crystal, case, functional, remark, lower limit of log10 of the uptake-rate ratio Ru(0001)/SiOCH at 150 °C, "upper bound on log10 of the uptake-rate ratio, Ru(0001) to SiOCH, at 150 °C"
"bare Ru(0001) vs. methylated amorphous SiO2 standing in for SiOCH, σ(Si-CH3) = 2.8 nm⁻², σ(OH) = 1.4 nm⁻²", "initial uptake of bis(ethylcyclopentadienyl)ruthenium after the inhibitor butanoic acid (100 Pa; a layer with a one-molecule gap in each cell wherever it stays, which leaves SiOCH with none), p_precursor = 10 Pa", transition-state theory on r²SCAN+rVV10 (no better than guessing on published processes), "this method missed its lab check on sticking probabilities; first steps on ideal surfaces, not a film's selectivity; one patch of a glass that a learned potential made; the limits are for a further step that takes 1 s or no time; the slab may have a lower form; this approach missed its lab check on selectivity; uptake on Ru(0001) is rough; uptake on SiOCH may be too high", -2.7, 1.2